Task: estimate the ωB97M-V//r2SCAN+rVV10 result for the reaction Co(CH3)* + Cl* → Co vacancy + CoCl(CH3)(g) at a top Co atom (originally bonded to 5 Cl) on CoCl2 (10-14) (1.49 nm² cell) (remark: not checked against measurements; another spin state is close in energy).
Answer: desorption energy of the volatile etch product 2.51 eV

Task: estimate the r2SCAN+rVV10 result for the reaction Hf(C2H5)* + 3 F* → HfF3(C2H5)(g) at the added Hf atom (originally bonded to 6 F) on (100) HfF4 with one additional HfF4 unit (1.52 nm² cell) (remark: not checked against measurements).
Answer: desorption energy of the volatile etch product 2.07 eV

Task: estimate the r2SCAN+rVV10 result for the reaction Zn(CO)2* + 2 F* → Zn vacancy + ZnF2(CO)2(g) at a top Zn atom (originally bonded to 4 F and 1 O) on fluorinated wz-ZnO(10-10), 11.9 F nm⁻² (1.34 nm² cell) (remark: not checked against measurements; a state may be metastable; the surface is metastable, as it has a lower form).
Answer: desorption energy of the volatile etch product 3.22 eV

Task: estimate the r2SCAN+rVV10 result for the reaction Al(HCOO)* + 2 F* → Al vacancy + AlF2(HCOO)(g) at a top Al atom (originally bonded to 2 O and 2 F) on a-Al2O3 with 7.2 F/nm² (1.11 nm² cell) (remark: not checked against measurements; one patch of a glass that a learned potential made; the surface is metastable, as it has a lower form).
Answer: desorption energy of the volatile etch product 3.23 eV

Task: estimate the r2SCAN+rVV10 result for the reaction Zr(CH3)* + 3 F* → Zr vacancy + ZrF3(CH3)(g) at a top Zr atom (originally bonded to 6 F) on β-ZrF4(-111) (1.80 nm² cell) (remark: not checked against measurements).
Answer: desorption energy of the volatile etch product 2.63 eV

Q: What does ωB97M-V//r2SCAN+rVV10 give for the reaction ZrCl3* + F* → ZrFCl3(g) at the added Zr atom (originally bonded to 6 F) on β-ZrF4(100) with one added ZrF4 unit (1.54 nm² cell) (remark: not checked against measurements)?
A: The desorption energy of the volatile etch product is 1.82 eV.

Task: estimate the HSE06-D3(BJ)//r2SCAN+rVV10 result for the reaction La(NMe3)* + 3 F* → La vacancy + LaF3(NMe3)(g) at a top La atom (originally bonded to 9 F) on LaF3 (0001) (1.33 nm² cell) (remark: not checked against measurements).
Answer: desorption energy of the volatile etch product 5.78 eV

Task: estimate the rev-vdW-DF2//r2SCAN+rVV10 result for the reaction Y(hfac)* + 2 F* → Y vacancy + YF2(hfac)(g) at a top Y atom (originally bonded to 3 O and 3 F) on fluorinated bixbyite Y2O3(111) with 3.1 F/nm² (1.94 nm² cell) (remark: not checked against measurements; a state may be metastable).
Answer: desorption energy of the volatile etch product 6.84 eV

Q: What does ωB97M-V//r2SCAN+rVV10 give for the reaction Mg(CO)2* + 2 Cl* → Mg vacancy + MgCl2(CO)2(g) at a top Mg atom (originally bonded to 5 Cl) on MgCl2 (10-14) (1.56 nm² cell) (remark: not checked against measurements; a state may be metastable)?
A: The desorption energy of the volatile etch product is 2.55 eV.

Q: What does r2SCAN+rVV10 give for the reaction Sr(acnac)* + F* → Sr vacancy + SrF(acnac)(g) (acnac = 4-iminopent-2-en-2-olate) at a top Sr atom (originally bonded to 7 F) on SrF2(111) (1.29 nm² cell) (remark: not checked against measurements)?
A: The desorption energy of the volatile etch product is 5.83 eV.

Task: estimate the rev-vdW-DF2//r2SCAN+rVV10 result for the reaction In(C2H5)2* + F* → In vacancy + InF(C2H5)2(g) at a top In atom (originally bonded to 6 F) on InF3(01-12) (1.17 nm² cell) (remark: not checked against measurements; a state may be metastable).
Answer: desorption energy of the volatile etch product 2.43 eV

Q: What does HSE06-D3(BJ)//r2SCAN+rVV10 give for the reaction Ga(Me2amd)3* + 3 H* (on O) → Ga vacancy holding 3 H + Ga(Me2amd)3(g) (Me2amd = N,N'-dimethylacetamidinate) at a top Ga atom (originally bonded to 3 O) on bare (010) surface of β-Ga2O3 (1.37 nm² cell) (remark: not checked against measurements; a state may be metastable; crowded by its periodic images; the surface is metastable, as it has a lower form)?
A: The desorption energy of the volatile etch product is 4.93 eV.

Q: What does r2SCAN+rVV10 give for the reaction Zr(OCH3)4* → Zr vacancy + Zr(OCH3)4(g) at a top Zr atom (originally bonded to already come out onto the surface, 6.4 Å from its site, and has 6 F) on fluorinated monoclinic ZrO2(-111) surface at a F coverage of 18.0 nm⁻² (in a rebuilt form of the surface, 1.33 nm² cell) (remark: not checked against measurements; includes a rearrangement of the surface; the surface has many rebuilt forms, and lower ones may exist; the surface is metastable, as it has a lower form)?
A: The desorption energy of the volatile etch product is 3.86 eV.

Q: What does ωB97M-V//r2SCAN+rVV10 give for the reaction Hf(acnac)* + 3 F* → Hf vacancy + HfF3(acnac)(g) (acnac = 4-iminopent-2-en-2-olate) at a top Hf atom (originally bonded to already come out onto the surface, 6.3 Å from its site, and has 6 F) on fluorinated monoclinic HfO2(-111) surface at a F coverage of 18.3 nm⁻² (in a rebuilt form of the surface, 1.31 nm² cell) (remark: not checked against measurements; the surface has many rebuilt forms, and lower ones may exist; the surface is metastable, as it has a lower form)?
A: The desorption energy of the volatile etch product is 3.59 eV.

Q: What does RPBE//r2SCAN+rVV10 give for the reaction Cu(OCH3)* + Cl* → Cu vacancy + CuCl(OCH3)(g) at a top Cu atom (originally bonded to 4 Cl) on CuCl2 (001) (1.67 nm² cell) (remark: not checked against measurements; a lower magnetic state may exist; its electronic state is in doubt)?
A: The desorption energy of the volatile etch product is 1.35 eV.

Q: What does rev-vdW-DF2//r2SCAN+rVV10 give for the reaction Cd(hfac)* + F* → Cd vacancy + CdF(hfac)(g) at a top Cd atom (originally bonded to 7 F) on CdF2 (111) (1.50 nm² cell) (remark: not checked against measurements)?
A: The desorption energy of the volatile etch product is 3.36 eV.